Computed values

Crystal, Space group, Case, Functional, Remark, Result
SiCl₃CH₃* → CH₃* + SiCl₃* on Ru(0001), -, -, RPBE//rev-vdW-DF2, further bonds break past the saddle, energy of the transition state relative to the gas-phase reactant 1.33 eV
4H-silicon carbide, "P6₃mc, no. 186", "substitutional lead on the carbon site, 4H polytype, C(h) site, q = 0, defect concentration 1×10²⁰ cm⁻³", HSE06 (partly with r²SCAN force constants) + T-matrix and Boltzmann transport, "the same calculation in r2SCAN missed its lab check; from a small supercell, whose images affect the defect strongly", mean phonon-defect scattering rate from the force-constant change alone (2 THz) 0.14 ns⁻¹; mean phonon-defect scattering rate from the force-constant change alone (3 THz) 0.72 ns⁻¹; mean phonon-defect scattering rate from the force-constant change alone (4 THz) 2.5 ns⁻¹; mean phonon-defect scattering rate from the force-constant change alone (6 THz) 24 ns⁻¹; mean phonon-defect scattering rate from the force-constant change alone (8 THz) 190 ns⁻¹; mean phonon-defect scattering rate from the force-constant change alone (12 THz) 110 ns⁻¹
single Si atom adsorbed on Ni(111), -, -, RPBE, the same calculation in r2SCAN+rVV10 missed its lab check on barriers, hopping diffusion barrier in the easiest direction 0.110 eV
splitting of chemisorbed AlCl₂I into adsorbed AlClI and a chlorine adatom on Al-terminated θ-CuAl₂(001), -, -, RPBE//rev-vdW-DF2, this method puts whole depositions too far uphill, reaction energy (each species adsorbed separately) 0.03 eV
"first transition state in the aqueous oxidation of the Si-H bond of SiH-H on an edge of a ten-atom cage cut from silicon and capped with H, as on a (100) face (a cluster model of silicon) by peracetic acid", -, "3 further explicit waters, etchant at 1 mol/L, multistep oxidation; at this point: Si-O forms and 2 H transfers", B3LYP-D4/C-PCM, -, Si-H distance (bond to the leaving group) 1.490 Å; magnitude of the imaginary frequency 372 cm-1; Si-O distance (forming bond) 2.052 Å; angle between the forming bond and the bond to the leaving group 87 degrees
"hydrogenated amorphous silicon, with 10% H (modelled as H12Si108)", -, "reaction Si-H + H2 → Si-H + H2 of one molecule with one Si-H bond, lowest found in a search over such bonds", r²SCAN+rVV10, "barely checked against measurements; a learned potential made the glass; some cells of the glass have a lower form; probably about 0.2 eV too low, to judge by coupled cluster on molecules; a higher saddle may lie on the way", transition-state energy (relative to the free gas and the empty glass) 1.89 eV
gas-phase dissociative ionization e⁻ + GeMe3(NC4H8) → GeMe3⁺ + NC4H8 + 2 e⁻, -, ligand: pyrrolidino, B2GP-PLYP-D3(BJ)//ωB97X-D3(BJ), not checked against measurements, thermochemical threshold energy at 0 K 9.54 eV
gaseous Si(SiH3)F3, -, name: trifluoro(silyl)silane, ωB97M-V without VV10//ωB97X-D3(BJ), not checked against measurements, mean static electronic polarizability 7.86 Å³